FrAgF$_5$ (space group C2/m) by r2SCAN -> shortest distance from F to its first shell of neighbours 1.908 Å, longest distance from F to its first shell of neighbours 2.108 Å
PdPtF6 (space group R-3), +1% uniaxial strain along [0001] by r2SCAN (remark: doubtful) -> shortest distance from F to its first shell of neighbours 1.971 Å